[rev-vdW-DF2] CHCHC on Ru(10-11): shortest bond from adsorbate C to surface Ru = 2.11 Å, C-C bond length within the adsorbate = 1.45 Å, C-H bond length within the adsorbate = 1.10 Å